DFT results

1. BaAgAuF6 in C2, monoclinic: GGA-PBEsol (remark: doubtful) static dielectric constant 12.7
2. Li3HF2 in C2/c, monoclinic: GGA-PBEsol static dielectric constant 9.4